Calculated properties

TaV15P64 (C2)
functional: DFT-r2SCAN
atomic volume: 16.6 Å³/atom

In3AsS2(011) slab (Immm)
functional: DFT-r2SCAN
electron work function: 4.14 eV

Al2InN3(100) slab (Cmc21)
functional: r²SCAN+rVV10
γ_surf: 2.23 J/m²

HfIrGe (Pnma), (210) surface
functional: DFT-PBEsol
electron work function: 4.45 eV

MoIr3Cs12F28 (Immm)
functional: DFT-r2SCAN
G: 8 GPa
Young's modulus E: 22 GPa

NbTaC2 (R-3m)
functional: r²SCAN, harmonic
lowest optical phonon frequency ω_opt(Γ) in r2SCAN (< 0 if imaginary): 89 cm-1
r2SCAN frequency of the highest-lying Γ phonon before the LO-TO correction: 670 cm-1
lowest cell-doubling phonon frequency (r2SCAN, negative if imaginary): 82 cm-1
largest imaginary phonon frequency (r2SCAN, given as negative, 0 if none): 0 cm-1
maximum phonon frequency (r2SCAN): 670 cm-1
r²SCAN mean phonon frequency: 375 cm-1

LaYbS3 (Cmcm)
functional: r²SCAN+rVV10
G: 34 GPa
Young's modulus E: 88 GPa

CoHf2P (P21/m)
functional: DFT-PBEsol
mass per unit volume: 11.82 g cm⁻³
formation energy with respect to competing phases: -13 meV atom⁻¹
total density of states (TDOS) at E_F: 0.69 per eV per atom

InBi2O5 (Pnma)
functional: DFT-r2SCAN
net spin moment: 0.00 μB per atom

Y2BaS4 (Pnma)
functional: DFT-HSE06
calculated smallest direct gap: 2.68 eV
calculated band gap with SOC: 2.67 eV
mass per unit volume: 4.10 g cm⁻³
formation energy with respect to competing phases: -64 meV atom⁻¹
experiment: density 4.03 g/cm³ (CaFe2O4 type, X-ray density)

Zr3Si(130) slab (P42/n)
functional: DFT-PBEsol
γ_surf: 2.03 J/m²

Pt3Zr3Sb4 (I-43d), Sc_Pt
functional: r²SCAN, against HSE06's band edges
donor depth below E_c: 0.39 eV
deepest defect level measured from the nearest band edge: 0.53 eV

PdY (Cmcm)
functional: DFT-r2SCAN
enthalpy of formation: -0.92 eV per atom
experiment: PdY (phase not stated): formation enthalpy -190 kJ/mol (298 K, high temperature calorimetry)

CuLaTeS (P21/c), V_S[0]
functional: DFT-r2SCAN
vacancy-induced Δμ_tot: 0.00 Bohr magnetons

Na2ZrO3 (C2/c)
functional: DFT-r2SCAN
net spin moment: 0.00 μB per atom

Sn16In31AuS16 (P1)
functional: r²SCAN+rVV10
incompressibility: 44 GPa

Sc2Te3 (scandium sesquitelluride) (R-3m)
functional: r²SCAN+rVV10
calculated E_gap: 0.72 eV

kyawthuite (bismuth antimonate)
functional: DFT-HSE06
calculated E_gap: 4.29 eV

Ir17MnMg36 (P4/mmm)
functional: DFT-r2SCAN
enthalpy of formation: -0.33 eV per atom

Rb3BiSe3 (P213)
functional: r²SCAN+rVV10
incompressibility: 14 GPa

BiY3Se2 (C2/m)
functional: DFT-r2SCAN
net spin moment: 0.00 μB per atom

MoNb5(31-3) slab (C2/m)
functional: DFT-r2SCAN
electron work function: 4.55 eV

U2O2Se (P-3m1)
functional: DFT-r2SCAN
enthalpy of formation: -2.89 eV per atom

Ag32ZrY31 (Im-3m)
functional: DFT-r2SCAN
mass per unit volume: 6.90 g cm⁻³
formation energy with respect to competing phases: 8 meV atom⁻¹
atomization energy per atom: 3.83 eV per atom
total density of states (TDOS) at E_F: 0.59 per eV per atom

AlPt6Ta(111) slab (P4/mmm)
functional: DFT-r2SCAN
γ_surf: 2.11 J/m²

Er3TlTe2 (Immm)
functional: r²SCAN+rVV10
remark: 4f moments left out
net spin moment: 0.00 μB per atom

Cu5Si2S7 (Cc)
functional: DFT-r2SCAN
net spin moment: 0.00 μB per atom

ZnTi2N MAX phase(0001) slab
functional: RPBE
RPBE adsorption energy of N: -2.22 eV

HfSc4N5 (Immm), As_i
functional: DFT-r2SCAN
remark: with one N atom pushed out of its site
single-atom arsenic binding energy in the host: -8.00 eV
relaxation volume of one As interstitial: 26.1 Å^3

Zr3CTe (Pnma)
functional: r²SCAN+rVV10
enthalpy of formation: -0.80 eV per atom

NbHfC2(10-14) slab (R-3m)
functional: DFT-r2SCAN
remark: on (10−14), O next to Hf, H to C
r²SCAN co-adsorption energy of adjacent H2O fragments: -1.06 eV

Mg2Ge3O8 (P4332)
functional: DFT-HSE06
calculated E_gap: 5.41 eV